compound & case & functional & remark & result \\
\hline
gas-phase dissociative electron attachment e⁻ + WOCl4(SMe2) → WOCl3(SMe2)⁻ + Cl & - & r2SCAN-D4//ωB97X-D3(BJ) & not checked against measurements & thermochemical threshold energy at 0 K 0.90 eV \\
thermal ALD of molybdenum on Mo(110) with Mo(C6H6)(CO)3 as the precursor and 1,3-cyclohexadiene as the co-reactant & doses: 10 Pa for 2 s then 100 Pa for 10 s, with 5 s purges, chd: 1,3-cyclohexadiene & a mean-field microkinetic model on optB88-vdW//rev-vdW-DF2 (worse than guessing on published processes) & this model missed its lab check; the model has no sink for the precursor's carbon, so any that stays limits growth; no growth of Mo, with solid C favoured; that may be false, as this functional puts deposition too far uphill; the lack of growth may be false, as a ligand can't leave in the model & net Mo growth per cycle (100 °C) 0.00 atoms/nm² \\
single gas-phase pair of neutral K and Ag atoms & lowest-lying state found, central collision (b = 0), energy in the centre-of-mass frame & scalar-relativistic r2SCAN & not checked against measurements & distance of closest approach (at 1000 eV) 0.585 Å; distance of closest approach (at 3000 eV) 0.3979 Å \\
bare W(110) surface & surface W atom (bonded to H and 10 W, and to Si of the adsorbate; 0.1 Å above the adsorbate-free surface's top heavy atom) beside reacted SiH(NMe2)3 (split into C6H18N3Si (on W) and H (on W)), surface concentration Γ = 0.88 nm⁻² & r2SCAN+rVV10 & other products may be lower & bond length W-H 1.77 Å; shortest bond length W-W 2.73 Å; longest bond length W-W 3.18 Å; bond length W-Si (to the adsorbate) 2.61 Å \\
Si40C44H60 model of a-SiC:H at 42 at% H & reaction Si-H + HF → Si-F + H2 of one molecule with one Si-H bond, 3-bond average, typical sites & r2SCAN+rVV10 & barely checked against measurements; the glass is a bond-switching model; probably about 0.2 eV too low, to judge by coupled cluster on molecules & transition-state energy (relative to the free gas and the empty glass) 1.31 eV; activation barrier (from the molecule's lowest state beside the bond) 1.70 eV \\
(2×2)-O/Ru(0001) (0.25 ML, hcp hollow) & surface Ru atom (bonded to O and 9 Ru, and to C of the adsorbate; 1.1 Å below the adsorbate-free surface's top heavy atom; one of 2 alike) beside intact adsorbed CH3, surface concentration Γ = 0.99 nm⁻² & r2SCAN ΔSCF on r2SCAN+rVV10 geometries & - & core-level Ru 3d5/2 binding energy (from the Fermi level, calibrated to one measured line) 280.15 eV; core-level Ru 3d5/2 binding-energy shift (relative to the substrate's own line) 0.15 eV; initial-state part of the Ru 3d5/2 shift (relative to the substrate's own line) 0.21 eV; final-state (screening) part of the Ru 3d5/2 shift (relative to the substrate's own line) -0.06 eV \\
the reaction CNH2* → CNH* + H* on Ni(111) & - & RPBE//rev-vdW-DF2 & not checked against measurements & reaction energy (each species adsorbed separately) 0.16 eV \\
Si3N4 film on the Si(111) substrate & N dangling bond (backed by three Si) (charge -1; 5.1 Å into the amorphous Si3N4 from the interface; nearest its centre are N at 0.0 Å, Si at 1.7 Å and Si at 1.8 Å) in a stack & PBEsol on HSE06 geometries & atoms' shifts narrowly missed their lab check; one small model of the interface & initial-state N 1s binding-energy shift caused by the defect (one atom 0.0 Å from the defect's centre) -2.34 eV; initial-state Si 2p binding-energy shift caused by the defect (one atom 1.7 Å from the defect's centre) -1.00 eV; initial-state Si 2p binding-energy shift caused by the defect (one atom 1.8 Å from the defect's centre, the lower in value of 2 sorts there) -0.92 eV; initial-state Si 2p binding-energy shift caused by the defect (one atom 1.8 Å from the defect's centre, the higher in value of 2 sorts there) -0.86 eV; initial-state N 1s binding-energy shift caused by the defect (one atom 2.4 Å from the defect's centre) -0.91 eV; initial-state N 1s binding-energy shift caused by the defect (one atom 2.8 Å from the defect's centre) -0.64 eV \\
an adlayer of atomic Co on Co/Si-terminated CoSi2(110) & 1.21 nm² cell & r2SCAN+rVV10//rev-vdW-DF2 & not checked against measurements; lies above a mixture of thinner and denser layers in rev-vdW-DF2; may include the slab's own magnetism & mean formation energy per adsorbate (12.4 per nm², against Co(s)) 0.16 eV \\
a free-standing (101) film of 8 cation layers cut from polar orthorhombic (Pca21) HfO2 & polar axis c, 1×2 cell, with 3 × (F⁻ added on the positive face and O replaced by F on the negative face) per 73 Å² cell & one-shot HSE06 on r2SCAN+rVV10 orbitals and geometries & not checked against measurements; includes the effect of the field from its faces' net charge & excess energy per surface area (mean of both faces, relative to the crystal and free HF and H2O at 0 K) 0.824 J/m²; energy relative to the bulk monoclinic (P21/c) phase and free HF and H2O at 0 K 305.8 meV per cation; energy change from the bare film (per pair of charges put on the faces, taking up HF and giving off H2O, negative if favorable) -3.354 eV \\
Ga-doped rutile TiO2 with 2 Ga replacing Ti and 1 O vacancy per 8 formula units & (110) film commensurately strained to a MoO2 substrate, minimum-energy configuration among those examined, P1, ideal rutile axes ordered a ≤ b, single domain, 0 K, all strains held constant & DFT (LDA) & the same calculation in r2SCAN+rVV10 missed its lab check; for one orientation of the dopants; the cell is polar, so this may be a frozen ferroelectric's response; r2SCAN+rVV10 missed a lab check of how strain shifts anatase's soft mode; undoped rutile TiO2 comes out much too soft & polarization induced by 1 MV/cm (normal to the film, in the softer sense) 3.09 μC/cm²; energy density stored at 1 MV/cm (normal to the film, in the softer sense) 1.55 J/cm³ \\
hydroxylated hexagonal La2O3(0001) surface at a coverage of 10.0 OH nm⁻² & C atom (in C2H5S; bonded to 2 H, C and S) of the adsorbed product of the step OH* + EtSH → SEt* + H2O, surface concentration Γ = 0.83 nm⁻² & HSE06 ΔSCF on r2SCAN+rVV10 geometries & not checked against measurements; one of several forms of this termination; the surface is metastable, as it has a lower form; the product may have lower forms; a little less sure, as it converged slowly & core-level C 1s binding-energy shift (relative to C bonded to 2 H, C and S in gaseous EtSH) -2.21 eV \\